* Zn<sub>4</sub>Ni<sub>5</sub>Ir(101) (P4/mmm), 10.4 Å slab: PBEsol work function 4.44 eV
* Ga<sub>3</sub>Pt<sub>2</sub>Mg<sub>4</sub>(100) (C2/m), 13.6 Å slab: PBEsol density of states within about 0.2 eV of the Fermi level 0.307 states/eV per atom
* Bi<sub>4</sub>As<sub>2</sub>Se<sub>3</sub> (P-3m1), tin at the arsenic position, 1/8 substitution: optB88-vdW (remark: doubtful: it includes the strain energy of another functional's geometry) substitution energy 1.02 eV
* TiPdZn2 (F-43m), (110) surface, 4.3 Å film: HSE06 (remark: doubtful) density of states within about 0.2 eV of the Fermi level 0.479 states/eV per atom
* VInCaF<sub>6</sub> (P312), neutral xenon interstitial defect, 27-atom simulation cell, with respect to the elemental phases: MS-PBEl (remark: doubtful: it includes the strain energy of another functional's geometry) defect formation energy 1.44 eV
* Pd3NiCu2 (P4/mmm), (110) surface, 8.3 Å film: HISS (remark: doubtful: the cells may be in different spin or electronic states, so their differences needn't come from the stated change) net moment 0.25 μB per atom
* ordered LaPd<sub>2</sub>In<sub>0.5</sub>Al<sub>0.5</sub> (P-3m1), cadmium at the indium position, 1/4 substitution: HSE06 density of states within about 0.4 eV of the Fermi level 0.397 states/eV per atom
* Pb<sub>7</sub>Se<sub>6</sub>Te(100) (C2/m), 13.6 Å slab: PBEsol surface energy 0.34 J/m²